Simulation summary

trigonal Cu2Co2NbTi [P-3m1] was studied in DFT (r2SCAN), where its electronic density of states near the Fermi level (within about 0.4 eV) equals 0.912 states/eV per atom. Within DFT (r2SCAN), orthorhombic RuC2 [Pmmn] is found to have an electronic density of states near the Fermi level (within about 0.4 eV) of 0.537 states/eV per atom. Within DFT (r2SCAN), tetragonal Cr2C (dichromium carbide) [I4/mcm] is found to have an electronic density of states near the Fermi level (within about 0.4 eV) of 0.803 states/eV per atom. rhombohedral Ag3Mg3Pt2 [R-3m] (m/n superlattice, m = 2, n = 2) was studied in DFT (r2SCAN) (remark: doubtful), where its electronic density of states near the Fermi level (within about 0.4 eV) equals 0.317 states/eV per atom.